Calculated properties

compound & theory & remark & adsorption energy relative to the free atom (negative = bound) [eV] \\
\hline
single Ru adatom on Ru(0001), with a full layer of H in fcc hollows & rev-vdW-DF2 & the same calculation in r2SCAN+rVV10 missed its lab check on metal adatoms; the adatom is metastable, as it's lower once it enters or rearranges the surface; functionals disagree on its spin & -4.423 \\
Ru monomer on Cu(111) with a quarter of the first-layer atoms replaced by Sn & RPBE & the same calculation in r2SCAN+rVV10 missed its lab check on metal adatoms; functionals disagree on its spin; the added element's arrangement is assumed & -3.299 \\
single F adatom on clean tetragonal W2N(001) (β-Mo2N structure) & r2SCAN+rVV10 & not checked against measurements; the slab's magnetism may be an artefact; the surface is metastable, as it has a lower form & -5.654 \\
isolated Cu(ads) on biaxially strained Mo(110) (ε = −1.5%, compressive) & RPBE & the same calculation in r2SCAN+rVV10 missed its lab check on metal adatoms & -2.938 \\
Ru monomer on Ta(110) with a quarter of the first-layer atoms replaced by Zn & RPBE & the same calculation in r2SCAN+rVV10 missed its lab check on metal adatoms; the added element's arrangement is assumed & -6.115 \\
single copper adatom on the (111) surface of rhodium with quarter-monolayer chlorine coverage & DFT-PBEsol & the same calculation in r2SCAN+rVV10 missed its lab check on metal adatoms; the adatom is metastable, as it's lower once it enters or rearranges the surface; the added element's arrangement is assumed & -3.216 \\
a single C adatom on bare θ-TaN(0001), ending in Ta & RPBE & not checked against measurements & -7.598 \\
isolated W atom on Cl–Si(111) with one Cl bonded to every outermost Si atom & rev-vdW-DF2 & the same calculation in r2SCAN+rVV10 missed its lab check on metal adatoms & -4.674 \\
a single Nb adatom on bare TiN(111), ending in Ti & r2SCAN+rVV10 & this method missed its lab check on metal adatoms; the program warned about an electronic state; the slab's magnetism may be an artefact & -5.398 \\
Ru monomer on W(110) with a quarter of the first-layer atoms replaced by Ir & DFT-PBEsol & the same calculation in r2SCAN+rVV10 missed its lab check on metal adatoms; the added element's arrangement is assumed & -7.400 \\
individual Cu atom on an uncovered AlN(10-10) substrate & rev-vdW-DF2 & the same calculation in r2SCAN+rVV10 missed its lab check on metal adatoms & -2.140 \\
single Cu adatom on graphene under 3% of biaxial tension & r2SCAN+rVV10 & this method missed its lab check on metal adatoms & -0.728 \\
Mo monomer on Co(0001) with a quarter of the first-layer atoms replaced by Cr & RPBE & the same calculation in r2SCAN+rVV10 missed its lab check on metal adatoms; the added element's arrangement is assumed & -3.928 \\
isolated Ti adatom on Ti(0001) biaxially compressed by 1.5% & r2SCAN+rVV10 & this method missed its lab check on metal adatoms & -4.314 \\
individual Al atom on an uncovered GaN(10-10) substrate & rev-vdW-DF2 & the same calculation in r2SCAN+rVV10 missed its lab check on metal adatoms & -2.898 \\
Mo/Pd(100) (single adatom) & DFT-PBEsol & the same calculation in r2SCAN+rVV10 missed its lab check on metal adatoms; the adatom is metastable, as it's lower once it enters or rearranges the surface; functionals disagree on its spin & -5.866 \\
a single Ru adatom on two layers of pseudomorphic Rh on Ir(111) & DFT-PBEsol & the same calculation in r2SCAN+rVV10 missed its lab check on metal adatoms; functionals disagree on its spin; the added element's arrangement is assumed & -5.703 \\
single Al adatom on monolayer MoS2 under 1.5% of biaxial tension & r2SCAN+rVV10 & this method missed its lab check on metal adatoms; may depend on the cell and k-mesh & -1.762 \\
single Al adatom on Al(111) with a 3:1 Al:Zn mixed surface layer & r2SCAN+rVV10 & this method missed its lab check on metal adatoms; the added element's arrangement is assumed & -2.881 \\
S/Ni(111) (single adatom) & r2SCAN+rVV10 & not checked against measurements & -5.492 \\